First-principles data

r²SCAN+rVV10//rev-vdW-DF2 predicts that the reaction cymene* → cyclo[C(C(CH3)2)CHCHC(CH3)CHCH]* + H* on Ru(0001) (cymene: p-cymene) (remark: the same calculation in rev-vdW-DF2 missed its lab check) has an activation barrier relative to the adsorbed reactant of 0.11 eV and an apparent activation barrier, referenced to the gas-phase reactant of -3.14 eV.
RPBE//rev-vdW-DF2 gives CH$_3$CHC* → CH$_2$CHC* + H* on Mo(321) an activation barrier relative to the adsorbed reactant of 0.19 eV.